Simulation summary

HISS gives silica (SiO$_{2}$) in P2$_{1}$/c, monoclinic (under biaxial strain of -1.6% in the (001) plane) a theoretical VBM–CBM gap of 8.62 eV. In experiments on unstrained SiO2 (amorphous, fused silica), the band gap is 9.0 eV (298 K). GW (G0W0 from PBE) gives In$_{4}$AlP$_{4}$Sb in P1, triclinic a theoretical VBM–CBM gap of 1.30 eV. SCC-DFTB (tight binding) gives Si in Ia-3 (+1.5% biaxial strain in the (110) plane) a theoretical VBM–CBM gap of 0.00 eV. In experiments on unstrained Si (BC8, Ia-3), the band gap is 0.03 eV (direct). DFT-LDA gives VGaFe2 in P4/mmm (on the lattice of VGaRu2) a theoretical VBM–CBM gap of 0.00 eV. DFT (PBEsol) gives Sn$_{2}$HgCdSe$_{2}$ in Pm, monoclinic a theoretical VBM–CBM gap of 0.00 eV. PBE0 gives GaSr$_{2}$PO$_{6}$ in I4/m, tetragonal (same cell size and shape as Sr$_{2}$GaSbO$_{6}$) a theoretical VBM–CBM gap of 2.46 eV. r2SCAN meta-GGA predicts that Cs2Li4PSb in Pmm2 has a theoretical VBM–CBM gap of 1.04 eV. HSE06+D3(BJ) predicts that PtClBr$_{3}$ in Cc, monoclinic has a theoretical VBM–CBM gap of 2.11 eV.